Calculations on ZnFeO5P (No. 9) with r2SCAN+U yield a mean atomic spin moment of iron including its induced spin density of 5 μB.